Computed values

In experiments on Ga0.5In0.5P (alloy, F-43m), the band gap is 1.9 eV (298 K, direct, random alloy (disordered Ga/In)).
Q: What does HSE06 hybrid DFT give for InGaP2 (space group P3m1) (3 + 3 superlattice)?
A: The calculated band gap is 1.38 eV.

Q: What does DD-r2SCANH give for MgHgS2 (space group I-42d)?
A: The calculated band gap is 2.61 eV.

Q: What does r2SCAN meta-GGA give for Rb2Pt3Se2S2 (space group Cmmm) (superlattice period 2 + 2)?
A: The calculated band gap is 1.40 eV.

Q: What does TASK give for PtGeSe (space group P2_13)?
A: The calculated band gap is 1.00 eV.

Q: What does PBEsol+DMFT give for La2FeRuGe2 (space group P-4m2) (1 + 1 superlattice)?
A: The calculated band gap is 0.00 eV.

Task: estimate the BEEF-vdW result for TiNbPt2Si2 (space group Pmc2_1) (superlattice period 1 + 1).
Answer: calculated band gap 0.00 eV

Task: estimate the HSE06 hybrid DFT result for Pd3Cu2 (space group R-3m).
Answer: calculated band gap 0.00 eV

In experiments on CuInSe2 (I-42d), the band gap is 1.0 eV (chalcopyrite, direct).
Q: What does r2SCAN0 give for chalcopyrite CuInSe2 (space group I-42d)?
A: The calculated band gap is 1.57 eV.

Q: What does r2SCAN meta-GGA give for MgCu2SnSe4 (space group P-42m)?
A: The calculated band gap is 0.00 eV.

Task: estimate the DFT (PBEsol) result for Co2HfGe2 (space group I4/mmm).
Answer: calculated band gap 0.00 eV

In experiments on BaMoO4 (I41/a), the optical gap is 4.5 eV (scheelite, powder, ball-milled 5 h at 500 rpm, crystallite size 24 nm, UV-Vis absorption).
Q: What does DFT (PBEsol) give for scheelite-type BaMoO4 (space group I41/a)?
A: The calculated band gap is 4.05 eV.

Q: What does r2SCAN meta-GGA give for Ba2CuZn4Ge3 (space group P-4m2)?
A: The calculated band gap is 0.00 eV.

Task: estimate the r2SCAN meta-GGA result for NaTmSe2 (space group R-3m).
Answer: calculated band gap 0.00 eV

Task: estimate the DFT (PBEsol) result for Ag2AlInSe4 (space group Pm) (superlattice period 1 + 1).
Answer: calculated band gap 0.00 eV

Q: What does revTPSS give for ScTiCuAl3 (space group P3m1) (superlattice period 1 + 1)?
A: The calculated band gap is 0.00 eV.

Q: What does HISS give for CdY3Al2 (space group P4/mmm)?
A: The calculated band gap is 0.00 eV.